According to r2SCAN+U, barium bismuth oxide (BaBi<sub>2</sub>O<sub>4</sub>) in C2/c, #15 has a B<sub>0</sub> of 17 GPa.
According to r2SCAN, CuAl<sub>2</sub>PN<sub>4</sub> in I-42m, #121 has a B<sub>0</sub> of 221 GPa.